Calculations on Co3Pt (space group P4/mmm) with HSE12 yield a calculated bandgap energy of 0.00 eV.
Calculations on orthorhombic ordered Zn0.5Cd0.5As2 (space group F222, No. 22) (1 + 1 superlattice) with r2SCAN yield a θD from the mean sound velocity of 253.7 K.
Calculations on tetragonal Ba2Mg2BiSbH2 (space group P4mm, No. 99) (1 + 1 superlattice) with HSE06 yield an average volume per atom of 26.1 Å³/atom.
With PBEsol, we obtain for cubic NbRuCoAl (space group F-43m, No. 216) a density of electronic states g(E) within roughly 0.4 eV on either side of the Fermi level of 0.638 states/eV per atom, a DOS spin polarization near EF of 43.81 % and a max. atomic spin moment ms of 0.817 μB.
Calculations on tetragonal SrZnPF (space group P4/nmm, No. 129) with HSE06 yield a median energy of optical transitions of 5.569 eV.
With r2SCAN, we obtain for TaNi3AlGa (space group Pmmm) (2 + 2 superlattice) an average volume per atom of 12.5 Å³/atom.
With PBEsol, we obtain for rhombohedral V3Mo3Sn2 (space group R-3, No. 148) (2 + 2 superlattice) a θD from the mean sound velocity of 438.9 K.
With evGW0@r²SCAN, we obtain for monoclinic K4ZnCdPbSn (space group Cm, No. 8) a calculated bandgap energy of 0.72 eV.
With PBEsol, we obtain for tetragonal TiCo2Cu (space group P4/mmm, No. 123) a ΔEf of -0.24 eV atom⁻¹.
With PBEsol+DMFT, we obtain for D019 MoIr3 a largest local d moment surviving at long times in the paramagnet of 0.125 μB, a largest instantaneous d-shell moment m_inst of 1.759 μB and an effective mass enhancement of 1.033.
With PET-OMat-S (machine-learned potential), we obtain for InGa3N2As2 (space group P-4m2) an elastic tensor component C44 of 38.37 GPa, a maximum zone-centre vibrational frequency of the computational cell of 459.5 cm^-1, a Poisson's ratio (Voigt–Reuss–Hill average) of 0.323, a Vickers hardness (empirical model) of 5.330 GPa, a vL (polycrystal) of 4.840 km s⁻¹ and a polycrystalline shear wave velocity of 2.476 km s⁻¹.
With r²SCAN+rVV10, we obtain for orthorhombic NiPtGe4 (space group P2_12_12, No. 18) (2 + 2 superlattice) an average volume per atom of 16.4 Å³/atom.